Ti2NbN3 in No. 139 by PBEsol → N(E) within ~0.4 eV of EF 0.423 states/eV per atom
FeCoPt(100) surface in No. 44, film thickness 3.9 Å by PBEsol → work function Φ 4.8 eV